DFT results

[r²SCAN] In2NP [P3m1], +1.5% biaxial strain in the (0001) plane, other dimensions held: theoretical VBM–CBM gap = 0.00 eV
[HISS] CsCl-type VRu, uniaxial strain ∥ [111]: +1.5%: theoretical VBM–CBM gap = 0.00 eV; vs observed: unstrained VRu (CsCl type, Pm-3m): band gap = 0 eV (a metal, no gap)
[HSE12] CoMn [Pm-3m]: theoretical VBM–CBM gap = 0.00 eV
[HSE06] Al3BN3P [P3m1, no. 156]: theoretical VBM–CBM gap = 2.46 eV
[r²SCAN] CoNi [Pm-3m]: theoretical VBM–CBM gap = 0.00 eV
[HSE06] Ca2ZnIn3 [Cm, no. 8]: theoretical VBM–CBM gap = 0.00 eV
[LDA] L12 CrPt3 [Pm-3m], -1.5% biaxial strain in the (001) plane: theoretical VBM–CBM gap = 0.00 eV
[HSE06+D3(BJ)] ZrMoS4 [Pm, no. 6]: theoretical VBM–CBM gap = 0.00 eV